clean Si(001)-2×1 terminated by a monolayer of Sb, reaction Ge (adatom) + Sb (top layer) → Ge (top layer) + Sb (adatom) (incorporation of an adatom), A = 2.36 nm² per surface cell by r2SCAN+rVV10 (remark: includes a rearrangement of the surface) -> mean length of the Ge atom's bonds to the host (in the top layer) 2.56 Å
clean Si(001)-2×1, with its top layer of P, neutral Ge atom on Si's site, 2.36 nm² cell by r2SCAN+rVV10 -> mean length of the Ge atom's bonds to the host (in the ninth atomic layer) 2.39 Å
H-passivated Si(001)-(2×1) with +1.5% biaxial in-plane strain, neutral Ge atom on Si's site, A = 2.44 nm² per surface cell by r2SCAN+rVV10 -> mean length of the Ge atom's bonds to the host (in the top atomic layer) 2.42 Å, mean length of the Ge atom's bonds to the host (in the second atomic layer) 2.42 Å, mean length of the Ge atom's bonds to the host (in the third atomic layer (between the dimer rows)) 2.43 Å, mean length of the Ge atom's bonds to the host (in the third atomic layer (under a dimer row)) 2.39 Å, mean length of the Ge atom's bonds to the host (in the fourth atomic layer (between the dimer rows)) 2.42 Å, mean length of the Ge atom's bonds to the host (in the fourth atomic layer (under a dimer row)) 2.38 Å
clean InN(11-20) surface, reaction Ge (adatom) + In (top layer) → Ge (top layer) + In (adatom) (incorporation of an adatom), A = 1.40 nm² per surface cell by r2SCAN+rVV10 -> mean length of the Ge atom's bonds to the host (as an adatom) 2.54 Å, mean length of the Ge atom's bonds to the host (in the top layer) 1.79 Å
(2×4) mixed-dimer phase of the bare InP(001) surface, neutral Ge atom on In's site, A = 2.77 nm² per surface cell by r2SCAN+rVV10 -> mean length of the Ge atom's bonds to the host (in the top atomic layer) 2.59 Å, mean length of the Ge atom's bonds to the host (in the second atomic layer (a fourfold site next to one cation)) 2.53 Å, mean length of the Ge atom's bonds to the host (in the second atomic layer (a fourfold site next to two cations)) 2.60 Å, mean length of the Ge atom's bonds to the host (in the second atomic layer (a threefold site next to one cation)) 2.55 Å, mean length of the Ge atom's bonds to the host (in the fourth atomic layer) 2.36 Å, mean length of the Ge atom's bonds to the host (in the sixth atomic layer) 2.38 Å
clean GaN(10-10) surface, neutral Ge atom on Ga's site, A = 1.32 nm² per surface cell by r2SCAN+rVV10 (remark: the reference has a trapped carrier, so it depends on that one's depth) -> mean length of the Ge atom's bonds to the host (in the top atomic layer) 1.90 Å, mean length of the Ge atom's bonds to the host (in the second atomic layer) 1.86 Å, mean length of the Ge atom's bonds to the host (in the third atomic layer) 1.88 Å, mean length of the Ge atom's bonds to the host (in the fourth atomic layer) 1.88 Å, mean length of the Ge atom's bonds to the host (in the sixth atomic layer) 1.88 Å